Simulation summary

With HSE06 (partly with r²SCAN force constants) + T-matrix and Boltzmann transport, we obtain for a C atom occupying an In lattice site (CIn) in zincblende indium(III) phosphide (charge state -1, off-center C, free-carrier scattering neglected, defect concentration 1×10²⁰ cm⁻³) (remark: the same calculation in r2SCAN missed its lab check on dopants that give free carriers; the defect's scattering is probably a little low; rough, as its electronic state depends on the k-points) a lattice thermal conductivity at 300 K (with only the defect's force-constant change) of 22.0 W/(m K).
With r²SCAN, we obtain for the Fe-H pair (Fe(Ga)–H(i)) in wurtzite gallium(III) nitride (total spin moment of 5 μB in the +1 charge state and 4 μB in the 0 charge state, with a metastable structure in the 0 charge state) (remark: this method missed its lab check) a transition level above valence band (+1/0) of 1.19 eV and a transition level below conduction band (+1/0) of 1.17 eV.
With r²SCAN, we obtain for an O atom (bonded to 1 In and 3 Zn; 2.85 Å from the defect) at interstitial H (charge -1; as H on metal; nearest metals Zn at 1.6 Å, Zn at 1.7 Å, Zn at 2.9 Å, Zn at 3.2 Å and Zn at 3.2 Å) in a-InZnO (In:Zn = 1:5) (remark: not checked against measurements; a learned potential made the glass; usually not the lowest form at this charge; includes a lasting rearrangement of the glass; without the cell's charged background, about 0.2 eV higher per unit of positive charge; with the core hole its sign may differ) an initial-state O 1s binding-energy shift (relative to its element's mean in the defect-free film) of -0.11 eV and an initial-state O 1s binding-energy shift (relative to the same atom without the defect) of -0.42 eV.
Calculations on an O atom (bonded to 2 Si at 1.64 to 1.65 Å with an angle of 142°; 2.3 Å from the defect's centre; 0.1 Å into the Si from the interface) at a regular Si-Si bond with added O (charge 0; 1.5 Å into the Si from the interface) in a stack of model structure 3 for the SiO2-on-Si(001) system with PBEsol ΔSCF on HSE06 geometries (remark: atoms' shifts narrowly missed their lab check; one small model of the interface) yield a core-level O 1s binding-energy shift (relative to the same atom without the defect) of 0.29 eV, an initial-state part of the O 1s shift (relative to the same atom without the defect) of 0.11 eV and a final-state (screening) part of the O 1s shift (relative to the same atom without the defect) of 0.18 eV.
Calculations on the band of the C-O stretch of CO bonded to W (the lower in wavenumber of 2 such; 2 modes per cell) at the reacting site before the step W(CO)5* → W(CO)4* + CO* (earlier: W(CO)6 dissociates at its bond to CO) on bare Ru(0001) surface (A_cell = 1.0 nm²) with r²SCAN+rVV10 (remark: not checked against measurements) yield an infrared intensity (per cell, field normal to the surface) of 23 km/mol.
With rev-vdW-DF2, we obtain for Ni(iPr-dad)2 adsorbed on Al/Ni-terminated NiAl(110) precovered with 21.9 Ni per nm² (1.64 nm² cell, iPr-dad: 1,4-diisopropyl-1,4-diazabutadiene) a shortest bond from adsorbate N to surface Ni of 1.92 Å, a shortest bond from adsorbate C to surface Ni of 2.00 Å, a shortest bond from adsorbate H to surface Ni of 1.81 Å, a longest C-C bond length within the adsorbate of 1.53 Å, a longest Ni-N bond length within the adsorbate of 2.04 Å and a longest C-N bond length within the adsorbate of 1.52 Å.
Calculations on one impact of a neutral 35 eV Ar atom on Si0.5Ge0.5(100)-p(2×2) (clean, buckled dimers) (incident along the normal, aimed at a point 0.1 Å from the highest atom, which is Ge, on a line that passes 0.09 Å from Ge at the top and 1.84 Å from Ge 1.7 Å below the top, slab at 0 K, at the moment of the greatest force on the projectile) with r²SCAN molecular dynamics (remark: one trajectory, not a mean) yield a force on the projectile of 84.8 eV/Å, a distance from the projectile to the nearest Ge atom of 1.39 Å and a kinetic energy of the projectile of 3.76 eV.
With r²SCAN on HSE06 geometries, we obtain for C on O's site next to interstitial Na in alpha-quartz SiO2 in P3221 (charge 0, spin 1/2, about C1 symmetry, nucleus: Si with 3 O at 1.61 to 1.62 Å and 1 C at 1.82 Å, 1.82 Å from the atom with the most spin) a net spin on the atom (in its Voronoi cell) of 0.011 electrons.
With r²SCAN+rVV10, we obtain for the band of the O-H stretch of hydrogen-bonded OH bonded to two Hf (one mode per cell) at the reacting site before the step O-H* + O-HfCl3* → (O)2HfCl2* + HCl (earlier: HfCl4 binds at O-H and loses Cl as HCl) on amorphous HfO2 with a surface OH density of 6.7 nm⁻² (A_cell = 1.2 nm²) (remark: not checked against measurements; one small patch, and a learned potential made the glass) an infrared intensity (per cell, field normal to the surface) of 300 km/mol.
Calculations on the Be-Li pair (BeGa–LiGa) in β-gallia in C2/m (global-minimum configuration found for each charge state) with HSE (remark: the supercell may bias an open shell's anisotropy; not checked against measurements) yield a change in formation energy at a hydrostatic volume change of -1.5% (charge 0) of -24 meV, a change in formation energy at a hydrostatic volume change of +1.5% (charge 0) of 11 meV, a change in formation energy at -2% biaxial strain in the (001) plane (charge 0) of 298 meV, a change in formation energy at +2% biaxial strain in the (001) plane (charge 0) of -381 meV, a change in formation energy at -1% strain under uniaxial stress along [100] (charge 0) of 142 meV and a change in formation energy at +1% strain under uniaxial stress along [100] (charge 0) of -142 meV.
Calculations on the fragmentation of surface-bound Zn(C2H5)2 into surface-bound Zn(C2H5) and C2H5 on the (111) face of iridium initially covered by 4.8 C2H5/nm² (lateral cell area: 1.03 nm²) with harmonic transition-state theory on r²SCAN+rVV10//rev-vdW-DF2 (remark: the same calculation in rev-vdW-DF2 missed its lab check on clean surfaces' barriers; it may split as it lands; may be too fast, as any rise to the separated fragments isn't counted) yield a log10 of the forward rate constant in s⁻¹ (200 °C) of 12.1, a log10 of the forward rate constant in s⁻¹ (300 °C) of 12.2 and a log10 of the forward rate constant in s⁻¹ (400 °C) of 12.2.
Calculations on an isolated slab with 6 metal-atom layers built from bulk P21/c ZrO2 in the (-111) orientation (bare slab, 1 Ca_Zr + 1 V_O per 44 Å² cell, Ca in the 2nd cation layer) with one-shot HSE06 on r²SCAN+rVV10 orbitals and geometries (remark: not checked against measurements; includes a move of the O vacancy to the surface; the k-mesh can miss a band edge) yield an ionisation energy (face near the dopants) of 6.92 eV, an ionisation energy (far face) of 7.59 eV, an electron affinity (face near the dopants) of 1.89 eV, an electron affinity (far face) of 2.56 eV and a theoretical band gap (counting any surface states) of 5.0 eV.
With ωB97X-D3(BJ), we obtain for the encounter complex of MoI4 and (CH3)3CNH2 in the gas-phase protolysis yielding Mo((CH3)3CNH)I3 and HI (triplet spin state) an entropy at 298 K and 1 bar relative to the separated reactants of -167.7 J/(mol K), a total Hirshfeld charge on the first reactant's atoms of -0.16 e and a net spin population on the first reactant's atoms of 1.96.
Calculations on the C-C pair (C(i)–C(i)) in 4H-silicon carbide (global-minimum configuration found for each charge state) with HSE (remark: not checked against measurements) yield a change in formation energy at a hydrostatic volume change of -1.5% (charge +2, Fermi level at the valence band top) of 426 meV, a change in formation energy at a hydrostatic volume change of +1.5% (charge +2, Fermi level at the valence band top) of -412 meV, a change in formation energy at -2% biaxial strain in the (001) plane (charge +2, Fermi level at the valence band top) of 1582 meV, a change in formation energy at +2% biaxial strain in the (001) plane (charge +2, Fermi level at the valence band top) of -1176 meV, a change in formation energy at -1% strain under uniaxial stress along [100] in the most favourable orientation (charge +2, Fermi level at the valence band top) of 203 meV and a change in formation energy at +1% strain under uniaxial stress along [100] in the most favourable orientation (charge +2, Fermi level at the valence band top) of -306 meV.
Calculations on an In atom (bonded to 6 O; 2.55 Å from the defect) at interstitial H (charge +1; as a hydroxyl; nearest metals Zn at 2.4 Å, In at 2.5 Å, In at 2.6 Å, In at 2.7 Å and In at 3.0 Å) in amorphous oxide with a metal composition of In:Ga:Zn = 5:1:6 with LAK on r²SCAN geometries (remark: such values missed their lab check, which had only other elements; a learned potential made the glass; the structure isn't a minimum in HSE06; the sign means little, as η is near 1) yield a quadrupole coupling C_Q of ¹¹⁵In of -114 MHz.
With LAK on r²SCAN geometries, we obtain for an O atom (bonded to 3 Ga at 1.85 to 1.89 Å) (the higher in coupling of 2 such) in a-InGaO (In:Ga = 1:5) (melt-quench model no. 4, without defects) (remark: such values missed their lab check; a learned potential made the glass) a quadrupole coupling C_Q of ¹⁷O of 6.33 MHz.
With LDA, we obtain for wurtzite-type GaN with magnesium substituted on 16.7% and silicon on 16.7% of the cation sites ((0001) film biaxially strained by 0%, one Ga32Mg8Si8N48 SQS, P reversal in 48 f.u., lowest path found, path unconstrained) (remark: not checked against measurements) a switching barrier of 99.9 meV per formula unit.
With rev-vdW-DF2, we obtain for Si2H6 adsorbed on Ru/Si-terminated CsCl-type RuSi(110) precovered with 14.4 Si per nm² (0.97 nm² cell) a net Bader charge on the adsorbate of -0.04 e, a work function change on adsorption of 0.02 eV and a highest harmonic wavenumber of the adsorbate of 2152 cm-1.
With binary-encounter-Bethe (BEB) theory on G0W0 levels//ωB97X-D3(BJ), we obtain for gaseous GaMe(O2CH) (name: (formato)(methyl)gallium) (remark: not checked against measurements) an electron-impact ionization rate coefficient (Maxwellian electrons, kT = 2 eV) of 3.5e-16 m³/s, an electron-impact ionization rate coefficient (Maxwellian electrons, kT = 3 eV) of 2.4e-15 m³/s, an electron-impact ionization rate coefficient (Maxwellian electrons, kT = 5 eV) of 1.5e-14 m³/s and an electron-impact ionization rate coefficient (Maxwellian electrons, kT = 10 eV) of 7.5e-14 m³/s.
Calculations on V_Zn in zincblende zinc telluride (charge state -2, free-carrier scattering neglected, defect concentration 1 × 10²⁰ cm⁻³, T = 300 K, RTA) with HSE06 (partly with r²SCAN force constants) + T-matrix and Boltzmann transport (remark: the same calculation in r2SCAN missed its lab check on dopants that give free carriers; the defect's scattering is probably a little low; a lower structure may have been missed; this charge state may not be the stable one) yield a phonon frequency (below which 50% of the heat is carried) of 0.88 THz and a phonon mean free path (below which 50% of the heat is carried) of 260 nm.
Calculations on H diffusion along the Σ17 (410)[001] symmetric tilt grain boundary in fcc Cu with GGA-PBEsol (remark: the same calculation in r2SCAN missed its lab check) yield an activation energy including any defect formation (along [001]) of 0.20 eV, an activation energy including any defect formation (along [1-40]) of 0.57 eV, an activation energy in the easiest direction minus the bulk's of -0.21 eV and an activation energy in the easiest direction minus the bulk's, plus the segregation energy of -0.47 eV.
With RPBE//rev-vdW-DF2, we obtain for Al(CH3)2Cl(a) → Al(CH3)2(a) + Cl(a) on Al-terminated Al3Ta(110) predosed to a coverage of 15.1 F atoms/nm² (lateral cell area: 1.4 nm²) (remark: the surface itself rearranges; the layer rearranges into a lower form than its reference; the layer has a lower arrangement that the search missed; counts from the reactant's rearranged layer; the search may have missed a lower arrangement of the layer; may include a further rebuilding of the surface) an activation barrier from the adsorbed reactant of 0.13 eV.
Calculations on the Li-N pair (LiZn–NO) in monoclinic InGaZnO4 (IGZO) in P2/m (ordered cation arrangement, at the O site with 2 Ga and 2 Zn nearest neighbours, mean distance 2.03 Å, net magnetization 1 μB in charge state +3 and 2 μB in charge state +2, metastable structure in charge state +3) with DD-r²SCAN (remark: it has rearranged away from the named sites; one charge is never the lowest (negative U)) yield a transition level above valence band (+3/+2) of 0.32 eV and a transition level below conduction band (+3/+2) of 3.76 eV.
Calculations on the formation of Al(OH)2(NH2)(H2O) and AlCl3(H2O) from HCl and Al(OH)2(NHAlCl2(H2O))(H2O) in aqueous solution (undissociated species, c = 1 mol/L, pure H2O as implicit solvent only) with LC-ωPBE-D3(BJ)/SMD//B3LYP-D4 (remark: checked against only a few measurements) yield a Gibbs energy of reaction at 25 °C of -50.8 kJ/mol.
Calculations on the ligand transfer O* + BF3 → O-BF2* + F*, which hands F to a top Y atom (originally bonded to 5 O) on (111)-oriented bixbyite Y2O3 with a clean surface (A = 1.94 nm² per surface cell) with r²SCAN+rVV10 (remark: the ligand ends on another atom) yield a zero-point correction to the reaction energy (from the separated reactants to the product) of 0.01 eV.
Calculations on gallium adatom on a free-standing trigonal-prismatic (2H) MoTe2 monolayer with rev-vdW-DF2 (remark: not checked against measurements) yield a binding energy of the free neutral atom to the sheet (positive if bound) of 1.31 eV.
Calculations on Au diffusion by exchange with a vacancy in orthorhombic IrSi (iridium monosilicide) in Pnma (Ir sublattice, paired with V_Ir, lattice parameters b < a < c) with r²SCAN (remark: this method missed its lab check; an upper bound) yield an activation energy of diffusion at a fixed vacancy concentration of 3.14 eV.
Calculations on Al on the Co site at the Σ9 (221)[1-10] symmetric tilt GB in CaF₂-type CoSi2 (solute concentration per unit boundary area: 0.79 nm⁻²) with GGA-PBEsol (remark: not checked against measurements) yield a segregation energy from the same sort of site in bulk CoSi2 (negative if bound) (most stable site) of -0.87 eV.
Calculations on the reaction 1/2 [ScCl3]2(g) + 12 Al(CH3)2Cl(g) → Al3Sc(s) + 6 Al(CH3)Cl2(g) + 3 AlCl(g) + 18 CH3(g) with optB88-vdW//rev-vdW-DF2 (remark: this method missed its lab check, putting depositions too far uphill) yield an electronic reaction energy of 37.80 eV, a reaction free energy with each gas at 1 bar (200 °C) of 27.21 eV, a reaction free energy with each gas at 1 bar (300 °C) of 25.36 eV and a reaction free energy with each gas at 1 bar (400 °C) of 23.52 eV.
Calculations on the bond scission of adsorbed CHCHCHCCHCH that gives CHCHCCHCHC* and H* on rhodium (100) with optB88-vdW//rev-vdW-DF2 (remark: the same calculation in rev-vdW-DF2 missed its lab check) yield an activation barrier from the adsorbed reactant of 0.73 eV.
Calculations on a random distribution of interstitial oxygen in cubic Ni3Al (trinickel aluminide) in Pm-3m (2.9 per 100 host sites, ferromagnetic initial configuration, static lattice, directionally averaged, two-current model) with PBEsol + Kubo-Greenwood (remark: not checked against measurements; spin mixing could raise it; any ferromagnetism of this host is weak, and may not be real) yield a residual resistivity of 84.5 μΩ cm and a residual resistivity per defect concentration of 29 μΩ cm per % of sites.
Calculations on a single O vacancy in the near-interface region of an amorphous SiO2/(-201)-oriented β-Ga2O3 structure (5.1 Å into the amorphous SiO2 from interface 1, total charge 0, reaction: Si-Si + H2 → Si-H + H-Si) with r²SCAN (remark: one path at one site in one model; not checked against measurements) yield a reverse barrier of 2.55 eV.